First-principles data

Within PBEsol, SrMnGa (No. 129) is found to have a bulk modulus B of 34 GPa.

Within PET-OMat-S (machine-learned potential), Pt3Ni4Sn (No. 12) (remark: without LO-TO splitting) is found to have a highest optical phonon frequency at Γ of 228 cm⁻¹.

Si6H12N3OP (No. 160) was studied in LDA (remark: doubtful: it includes the strain energy of another functional's geometry), where its formation enthalpy equals -0.4 eV atom⁻¹.

MnIrCuZn (No. 216) was studied in PET-OMat-S (machine-learned potential) (remark: not the ground state), where its lowest optical phonon frequency at Γ (imaginary shown as negative) equals 128.8 cm⁻¹.

Within WC, SrZrBiSbO8 (No. 8) is found to have an electron band mass of 0.27 m_e.

Within LDA, TiNiSi4 (No. 22) (remark: doubtful: it includes the strain energy of another functional's geometry) is found to have a formation enthalpy of -0.3 eV atom⁻¹.

Within PBEsol, Al7P2NSb4 (No. 160) is found to have a V/N of 24 Å3/atom.

Within MACE-MPA-0 (machine-learned potential), Zr3NbAl2C2 (No. 156) (on the lattice of Zr3NbIn2C2) is found to have a Hill shear modulus of 72.01 GPa, an E_Hill of 174.2 GPa, an elastic constant C11 of 213.3 GPa, an elastic constant C12 of 62.27 GPa, an elastic constant C13 of 43.41 GPa and an elastic constant C33 of 180.6 GPa.

Mg2HgZnS4 (No. 121) (+1.5% shear strain between [100] and [001]) was studied in PBEsol, where its harmonic mean of the directional hole effective masses equals 0.434 m_e, its strain energy Es equals 0.453 meV per atom and its shear component of the stress tensor equals 0.434 GPa.

Within PBEsol+SOC, RhCo6Al (No. 187) is found to have a net magnetization of 1.1 Bohr magnetons per atom.

Within PBEsol, NaSrHgBi (No. 216) (-1.5% biaxial strain in the (001) plane) (remark: doubtful: the gap is so narrow that the bands may be inverted) is found to have a harmonic mean of the directional hole effective masses of 0.151 m_e.

MgSc2SnO (No. 123) was studied in r2SCAN, where its formation enthalpy equals -1.2 eV atom⁻¹.

Ti2Si2MoC5 (No. 156) (P3m1 order with 12% unlike pairs) was studied in PET-MAD-S 1.6 (machine-learned potential), where its V/N equals 12 Å3/atom.

Ga4AlP3Sb2 (No. 44) was studied in PET-MAD-S 1.6 (machine-learned potential), where its Debye temperature from elastic constants equals 341.9 K.

Within r2SCAN, sodium antimonate (No. 63) (+1% uniaxial strain along [010]) is found to have a unit-cell parameter a of 7.627 Å, a b lattice parameter of 7.794 Å, a lattice constant c of 7.719 Å, a density ρ of 5.580 g/cm^3, a mean nearest-neighbor separation of 2.057 Å and a shortest center-to-vertex distance in the Sb coordination polyhedron of 1.972 Å. As measured, unstrained NaSbO3 (R-3) has a density of 4.8 g/cm³ (powder, commercial grade, about 95% pure).

Ta2MoSi2C5 (No. 156) was studied in PBEsol+DMFT, where its long-time d-shell moment in the paramagnet (maximum over sites) equals 0.238 Bohr magnetons, its max. d-shell μ_inst equals 1.764 Bohr magnetons and its QP mass enhancement equals 1.067.

Within EAM (force field), Co2Cu4AgPt (No. 25) is found to have a lowest optical phonon frequency at Γ (imaginary shown as negative) of 44.46 cm⁻¹.

Within r2SCAN+D3(BJ), In5Ga3Se7S (No. 156) is found to have a V/N of 27 Å3/atom.

WRu2Ni (P4/mmm) was studied in LAK, where its V/N equals 14 Å3/atom.

Within HISS, ZrPb (No. 63) is found to have a density of electronic states g(E) within roughly 0.2 eV on either side of the Fermi level of 0.387 states/eV per atom and an average vF of 3.830 10⁵ m/s.

Within PBEsol, InNi8CuSn2 (No. 156) is found to have a theoretical VBM–CBM gap of 0.0 eV.

Within r2SCAN, BaGeBi2 (No. 63) is found to have a V/N of 32 Å3/atom.

Within HSE06, AgHg2GaSe2S2 (P1) (on the lattice of AgHg2InSe2S2) is found to have a theoretical minimum vertical band gap of 0.762 eV.

Within MACE-MPA-0+D3(BJ) (machine-learned potential), Hg2Cd4S3Se3 (P3m1) is found to have a formation enthalpy of -0.5 eV atom⁻¹.